Formula, Case, Functional, Remark, Result
amorphous InGaZnO4 of low density (4.75 g/cm³), "In atom (bonded to 5 O; 3.56 Å from the defect) at an O vacancy holding two H (charge 0; as two H on metals; the missing O was bonded to 1 In, 1 Ga and 1 Zn; nearest metals Ga at 2.0 Å, Zn at 2.2 Å, In at 2.2 Å, Ga at 3.0 Å and Zn at 3.7 Å)", LAK on r2SCAN geometries, "such values missed their lab check, which had only other elements; a learned potential made the glass", indium-115 quadrupolar coupling C_Q 357 MHz
amorphous In-Ga-Zn oxide (In:Ga:Zn = 3:1:1), "In atom (with a share of the trapped electrons; neighbours O at 2.15 and 2.18 Å; nearest metal Zn at 2.85 Å; 1.23 Å from the defect) at an O vacancy (charge 0; the missing O was bonded to 1 In and 3 Zn; nearest metals In at 1.2 Å, Zn at 2.0 Å, Zn at 2.4 Å, Zn at 2.8 Å and Zn at 3.3 Å)", LAK on r2SCAN geometries, "such values missed their lab check, which had only other elements; a learned potential made the glass; the sign means little, as η is near 1", indium-115 quadrupolar coupling C_Q 441 MHz; electric field gradient asymmetry parameter 0.97
glassy In2O3, "In atom (neighbours O at 2.09, 2.12, 2.14, 2.17 and 2.20 Å; nearest metal In at 3.09 Å; 2.15 Å from the defect) at an O vacancy (charge +2; the missing O was bonded to 3 In; nearest metals In at 2.2 Å, In at 2.6 Å, In at 2.7 Å, In at 3.4 Å and In at 3.7 Å)", r²SCAN, "such values missed their lab check, which had only other elements; a learned potential made the glass; includes a lasting rearrangement of the glass", indium-115 quadrupolar coupling C_Q 308 MHz; electric field gradient asymmetry parameter 0.54
"In-Ga-Zn oxide (amorphous, 5:1:6 metal atomic ratio)", "In atom (bonded to 6 O; 3.46 Å from the defect) at interstitial H (charge -1; as H on metal; nearest metals In at 1.9 Å, In at 1.9 Å, In at 2.8 Å, Zn at 3.0 Å and Zn at 3.2 Å)", HSE06 on r2SCAN geometries, "such values missed their lab check, which had only other elements; a learned potential made the glass; usually not the lowest form at this charge", indium-115 quadrupolar coupling C_Q 336 MHz